tetragonal YSc$_4$Ir$_5$ in P4/mmm by r²SCAN → formation enthalpy -1.1 eV atom⁻¹
monoclinic Fe$_2$Ir(100) in C2/m, thickness t = 12.5 Å by BEEF-vdW → vacuum work function 4.7 eV
monoclinic Sc$_5$ZrSb$_6$(010) in C2/m, thickness t = 18.4 Å by r²SCAN → vacuum work function 4.0 eV
tetragonal HfTiMnRh in P4mm by vdW-DF2 (remark: doubtful: it includes the strain energy of another functional's geometry) → formation enthalpy -0.6 eV atom⁻¹
delafossite PtCoO$_2$ by LDA+U → density of states N(E) averaged over approximately E$_F$ ± 0.4 eV 0.179 states/eV per atom
rhombohedral ZrTi$_4$N$_2$ in R$\bar{3}$m, neutral vacancy on the zirconium sublattice, 28-atom host supercell, chemical potentials taken from the elemental phases by PBEsol (remark: doubtful: the cell, or its vacuum, may be too small for this result) → formation energy 1.4 eV
Au4Ag3Cd2 in C2/m by r²SCAN → theoretical density 13.78 g/cc, average nearest-neighbor distance ⟨d$_{NN}$⟩ 2.906 Å, a-axis lattice constant 9.199 Å, b 4.203 Å, unit cell dimension c 8.750 Å, conventional unit-cell parameter β 107.8 °
cubic TaNbMoRh in F$\bar{4}$3m, iridium incorporated on the rhodium sublattice, 1 of 8 replaced by r²SCAN → substitution energy E$_{sub}$ -0.4 eV
monoclinic AgCuS$_6$ in C2/m by LDA → density of states N(E) averaged over approximately E$_F$ ± 0.2 eV 0.344 states/eV per atom
monoclinic Zn$_3$CdHg$_6$S$_4$Te$_6$ in Pm by HSE06 (remark: doubtful: it includes the strain energy of another functional's geometry) → ΔE$_{mix}$ vs. R3m Cd$_2$Hg$_3$S$_2$Te$_3$ and R3m Zn$_2$Hg$_3$S$_2$Te$_3$ 10.80 meV atom⁻¹
cubic Pd$_2$AgSn in Fm$\bar{3}$m by OFR2 → density of states N(E) averaged over approximately E$_F$ ± 0.2 eV 0.394 states/eV per atom, average electron speed at the Fermi level 9.144 10⁵ m/s
tetragonal Ti$_2$CrCN$_2$ in I4mm, neutral nitrogen self-interstitial, 30-atom host supercell, chemical potentials taken from the elemental phases by PBEsol (remark: not the ground state) → formation energy 2.2 eV